Simulation summary

According to r2SCAN+rVV10, Ag3InGa2Se6 in I-4 has a hole mass (in the ab plane) of 0.90 m_e and a hole mass (along c) of 0.40 m_e.